DFT (r2SCAN) predicts that BaAgSeF [P4/nmm] has a vibrational free energy F_vib at T = 50 K of 22 meV per atom, a vibrational free energy F_vib at T = 100 K of 16 meV per atom, a vibrational free energy F_vib at T = 200 K of -11 meV per atom, a vibrational free energy F_vib at T = 298 K of -49 meV per atom, a vibrational free energy F_vib at T = 600 K of -209 meV per atom and a vibrational free energy F_vib at T = 1000 K of -481 meV per atom.